First-principles data

Within AM05, CoNiSi6Ti (space group P3m1, no. 156) (remark: doubtful: the average over energy may be far from the value at the Fermi level itself, and can even change the other way) is found to have a density of electronic states g(E) within roughly 0.2 eV on either side of the Fermi level of 0.250 states/eV per atom. Within PET-OMat-S (machine-learned potential), BaClF (space group P4/nmm, no. 129) ((100) biaxial strain, ε = -1.5%) is found to have an energy relative to the unstrained structure of 2.600 meV atom⁻¹ and an average in-plane stress (σ_xx + σ_yy)/2 (tensile > 0) of -1.161 GPa. CoCuNi2 (space group R3m, no. 160) was studied in WC, where its density of electronic states g(E) within roughly 0.2 eV on either side of the Fermi level equals 1.014 states/eV per atom, its mean carrier speed at the Fermi energy equals 3.024 10⁵ m/s, its degree of spin polarisation around E_F equals -64.63 % and its maximum spin magnetic moment on a single atom equals 1.601 μB. Within revPBE, dhcp Au is found to have a density of electronic states g(E) within roughly 0.2 eV on either side of the Fermi level of 0.302 states/eV per atom and a mean carrier speed at the Fermi energy of 12.99 10⁵ m/s. Within LDA, AgNiPt2 (space group P4/mmm, no. 123) is found to have a density of electronic states g(E) within roughly 0.2 eV on either side of the Fermi level of 1.200 states/eV per atom, a mean carrier speed at the Fermi energy of 3.109 10⁵ m/s, a degree of spin polarisation around E_F of -12.27 % and a maximum spin magnetic moment on a single atom of 0.487 μB. Within PBEsol, CsCl-type CoHf (remark: not the ground state) is found to have a degree of spin polarisation around E_F of -10.58 %. Within PBE, N8Ta5V3 (space group Fmm2, no. 42) is found to have an average volume per atom of 10.2 Å3/atom. Within PET-OMAD-S (machine-learned potential), MgHgSe2 (space group R3m) (remark: without LO-TO splitting) is found to have an ω_max(Γ) of 266 1/cm.